First-principles data

MACE-MPA-0 (machine-learned potential) run on NaMnSb [P4/nmm], -1.5% uniaxial strain along [100] finished: volume = 26 Å³ per atom
PET-OMat-S (machine-learned potential) run on CsNaMg2As2 [P4mm, #99] finished: shear modulus (Hill average) = 10.83 GPa, Young's modulus (Hill average) = 27.46 GPa, elastic constant C11 = 57.21 GPa, elastic constant C12 = 3.55 GPa, elastic constant C13 = 9.49 GPa, elastic constant C33 = 26.29 GPa
DFT-r2SCAN run on Ba2CdO3 [C2/c, #15], in the unit cell of Ba2ZnO3 (remark: without LO-TO splitting) finished: top optical phonon = 648 cm⁻¹
EAM (force field) run on Pd4Au [C2/m] finished: shear modulus (Hill average) = 42.34 GPa, Young's modulus (Hill average) = 118.0 GPa, Poisson's ratio (Hill average) = 0.394, longitudinal speed of sound in a polycrystal = 4.209 km/s, transverse speed of sound in a polycrystal = 1.763 km/s, elastic Debye temperature = 239.8 K